{"formula": "RuAsPo", "sg": "P2_1/c", "xc": "r2SCAN", "NN Ru–As separation [Å]": 2.42, "NN Ru–Po separation [Å]": 2.77}
{"formula": "KHgPdF6", "sg": "C2", "xc": "r2SCAN", "electron effective mass [mₑ]": 25.00}
{"formula": "C20H16N2", "sg": "P2_1", "xc": "HSE06", "theoretical min. direct gap [eV]": 3.17, "theoretical band gap including spin-orbit coupling [eV]": 3.14}
{"formula": "PuScSn6", "sg": "P4/mmm", "xc": "r2SCAN", "electron occupation of the 5s subshell per tin atom": 1.5, "occupied Sn 5s band centre relative to EF [eV]": -7.14, "electron occupation of the 5p subshell per tin atom": 2.5, "occupied Sn 5p band centre relative to EF [eV]": -3.34}
{"formula": "MnBPO", "sg": "Pmc21", "xc": "r2SCAN", "plasma frequency [eV]": 0.62, "√⟨v_F²⟩ [×10⁵ m/s]": 1.70, "figure of merit ρ0λ [×10⁻¹⁶ Ω m²]": 246, "minimum plasma energy ħω_p [eV]": 0.55, "highest plasma frequency ωp in any direction [eV]": 0.68, "resistivity–mean free path product along the best axis [×10⁻¹⁶ Ω m²]": 211}
{"formula": "C18H16N2O4", "sg": "P-1", "xc": "r²SCAN+rVV10 shifted to the HSE06 gap", "n(0)": 1.90, "electronic dielectric constant": 3.60, "n at 589 nm": 2.02, "Δn(λ → ∞)": 0.756, "birefringence at 589 nm": 0.969, "direct optical absorption onset E_onset at 1 μm⁻¹ [eV]": 3.52}
{"formula": "Sr5AgAu2", "sg": "I4/mcm", "xc": "r2SCAN", "electronic density of states at the Fermi level N(EF) [per eV per atom]": 0.59}
{"formula": "Ag3PS3", "sg": "P2_1/c", "xc": "r2SCAN", "hole effective mass at 4 degrees from the direction perpendicular to the bc plane [mₑ]": 1.3, "hole band mass in a direction inclined at 4° to [001] [mₑ]": 2.7, "hole mass along the b-axis [mₑ]": 5.2}
{"formula": "Zn2PdF8", "sg": "C2/m", "xc": "r2SCAN", "average Bader volume of Zn [Å³]": 8.6, "average Bader volume of Pd [Å³]": 10.5, "average Bader volume of F [Å³]": 12.8}
{"formula": "Sc4BiSb2", "sg": "I-42d", "xc": "r2SCAN", "⟨q_Bader⟩(Sc) [e]": 1.39, "⟨q_Bader⟩(Bi) [e]": -1.75, "⟨q_Bader⟩(Sb) [e]": -1.90}
{"formula": "V3As2", "sg": "P4/m", "xc": "r2SCAN", "average interband contribution to Im(ε) in the 800–2500 nm range": 32}
{"formula": "Fe2CoPd9", "sg": "P4/mmm", "xc": "r2SCAN", "d ln M/d ln V": 0.08, "K [GPa]": 183}
{"formula": "CeAuSn", "sg": "P63/mmc", "xc": "r2SCAN", "largest sphere-integrated spin magnetisation [μ_B]": 1.08, "altermagnetic stabilisation energy, min E_other − min EAM [meV per magnetic atom]": -1.0}
{"formula": "La4Pd3Ga", "sg": "Pmm2", "xc": "r2SCAN", "⟨q_Bader⟩(La) [e]": 1.34, "⟨q_Bader⟩(Pd) [e]": -1.41, "⟨q_Bader⟩(Ga) [e]": -1.13}
{"formula": "Mn3IBr7", "sg": "Cm", "xc": "r²SCAN+U+rVV10", "⟨q_Bader⟩(Mn) [e]": 1.37, "⟨q_Bader⟩(I) [e]": -0.40, "⟨q_Bader⟩(Br) [e]": -0.53}
{"formula": "NiCuZnGa", "sg": "F-43m", "xc": "r2SCAN", "shear elastic modulus [GPa]": 45.1, "Young's modulus E [GPa]": 123, "negative ratio of transverse to axial strain": 0.37, "theoretical density [g/cm3]": 8.76, "K [GPa]": 155, "universal elastic anisotropy (AU)": 7.8}
{"formula": "C9H8Cl3NO2", "sg": "P-1", "xc": "r²SCAN + SOC", "SOC-induced valence-band spin splitting [meV]": 0.00, "valence-band linear Rashba/Dresselhaus spin-splitting coefficient [eV Å]": 0.00, "spin-orbit-induced spin splitting in the conduction band [meV]": 0.00, "CB spin-splitting coefficient α [eV Å]": 0.00}
{"formula": "Ba2Pd4CuSn3", "sg": "P-4m2", "xc": "r2SCAN", "formation energy from the elements [eV atom⁻¹]": -0.62}
{"formula": "CeU3Pu2N6", "sg": "C2/m", "xc": "HSE06", "theoretical energy gap [eV]": 0.00}
{"formula": "LiGdNiPb", "sg": "F-43m", "xc": "r2SCAN", "electron effective mass [mₑ]": 0.74}
{"formula": "Sr2Cu5Ga4", "sg": "Fmmm", "xc": "r2SCAN", "maximum ρλ over the transport axes [×10⁻¹⁶ Ω m²]": 23.5}
{"formula": "ScV2Pt9", "sg": "P4/mmm", "xc": "r2SCAN", "absolute value of eQV_zz/h at the vanadium nucleus [MHz]": 0.339, "highest V NQR frequency [MHz]": 0.073}
{"formula": "NaBa2Fe2N3", "sg": "C2/c", "xc": "r2SCAN", "average Bader volume of Na [Å³]": 9.4, "average Bader volume of Ba [Å³]": 27.1, "average Bader volume of Fe [Å³]": 15.7, "average Bader volume of N [Å³]": 16.6}
{"formula": "YMg2Cu4", "sg": "I4/mmm", "xc": "r2SCAN", "spectral width of the hyperbolic regime [eV]": 0.00, "average interband contribution to Im(ε) in the 800–2500 nm range": 37}